[r2SCAN + T-matrix and Boltzmann transport] 3C-SiC (F-43m), Pd-on-Si substitution, charge +2, no free-carrier scattering (remark: this method missed its lab check on dopants that give free carriers; the defect's scattering is probably a little low; may not be converged in the phonon mesh; rough, as it's largely extrapolated to long waves): κL at 300 K with 1 × 10²¹ defects/cm³ = 70.5 W m-1 K-1